First-principles data

few-layer MoSe₂ (N = 3) with an AbA-BcB-CaC stacking pattern, sites labeled bottom to top, uppercase for anions, carriers induced equally by top and bottom gates, Fermi-Dirac occupations at 300 K, frozen geometry, potential in the vacuum above minus that below, each extrapolated to midway between the highest and lowest atoms by LDA (remark: the same calculation in r2SCAN+rVV10 missed its lab check) -> electrostatic potential step Δφ at a 2D hole density of 3×10¹³ cm⁻² -83.2 mV, electrostatic potential step Δφ at a 2D hole density of 1×10¹³ cm⁻² -117.9 mV, electrostatic potential step Δφ at a 2D hole density of 0.3×10¹³ cm⁻² -132.4 mV, electrostatic potential jump in the absence of free carriers -139.0 mV, ΔV at ne = 0.3×10¹³ cm⁻² -130.0 mV, ΔV at ne = 1×10¹³ cm⁻² -110.7 mV
4-layer stack of BN in Ab Bc Ab Bc stacking, sites labeled bottom to top, uppercase for anions, carriers induced equally by top and bottom gates, Fermi-Dirac occupations at 300 K, frozen geometry, potential in the vacuum above minus that below, each extrapolated to midway between the highest and lowest atoms by rev-vdW-DF2 with spin-orbit coupling (remark: the same calculation in r2SCAN+rVV10 missed its lab check) -> electrostatic potential step Δφ at a 2D hole density of 3×10¹³ cm⁻² 18.3 mV, electrostatic potential step Δφ at a 2D hole density of 1×10¹³ cm⁻² 51.5 mV, electrostatic potential step Δφ at a 2D hole density of 0.3×10¹³ cm⁻² 94.8 mV, electrostatic potential jump in the absence of free carriers 133.6 mV
parallel vdW bilayer with the lower MoS₂ layer on AbA sites and the upper WS₂ layer on CaC sites, sites lettered from the bottom, anions in capitals, strained to a common lattice, doped by two symmetric gates, carriers at 300 K, atoms held fixed, steps are vacuum above minus below, each extrapolated to the plane midway between the outermost atoms by rev-vdW-DF2 with spin-orbit coupling (remark: the same calculation in r2SCAN+rVV10 missed its lab check) -> electrostatic potential step Δφ at a 2D hole density of 3×10¹³ cm⁻² 122.7 mV, electrostatic potential step Δφ at a 2D hole density of 1×10¹³ cm⁻² 106.3 mV, electrostatic potential step Δφ at a 2D hole density of 0.3×10¹³ cm⁻² 99.5 mV, electrostatic potential jump in the absence of free carriers 96.3 mV, ΔV at ne = 0.3×10¹³ cm⁻² 109.0 mV, ΔV at ne = 1×10¹³ cm⁻² 128.1 mV
bilayer MoSi₂N₄ in the parallel AbBcBbA BcCaCcB configuration, sites labeled bottom to top, uppercase for anions, carriers induced equally by top and bottom gates, Fermi-Dirac occupations at 300 K, frozen geometry, potential in the vacuum above minus that below, each extrapolated to midway between the highest and lowest atoms by r2SCAN+rVV10 (remark: this method missed its lab check) -> electrostatic potential step Δφ at a 2D hole density of 3×10¹³ cm⁻² 12.7 mV, electrostatic potential step Δφ at a 2D hole density of 1×10¹³ cm⁻² 38.4 mV, electrostatic potential step Δφ at a 2D hole density of 0.3×10¹³ cm⁻² 85.2 mV, electrostatic potential jump in the absence of free carriers 129.7 mV, ΔV at ne = 0.3×10¹³ cm⁻² 75.3 mV, ΔV at ne = 1×10¹³ cm⁻² 34.0 mV
AbA-BcB-AbA-BcB-stacked 4-layer MoS₂, sites labeled bottom to top, uppercase for anions, carriers induced equally by top and bottom gates, Fermi-Dirac occupations at 300 K, frozen geometry, potential in the vacuum above minus that below, each extrapolated to midway between the highest and lowest atoms by rev-vdW-DF2 with spin-orbit coupling (remark: the same calculation in r2SCAN+rVV10 missed its lab check) -> electrostatic potential step Δφ at a 2D hole density of 3×10¹³ cm⁻² -60.9 mV, electrostatic potential step Δφ at a 2D hole density of 1×10¹³ cm⁻² -68.3 mV, electrostatic potential step Δφ at a 2D hole density of 0.3×10¹³ cm⁻² -65.6 mV, electrostatic potential jump in the absence of free carriers -62.9 mV, ΔV at ne = 0.3×10¹³ cm⁻² -63.3 mV, ΔV at ne = 1×10¹³ cm⁻² -58.1 mV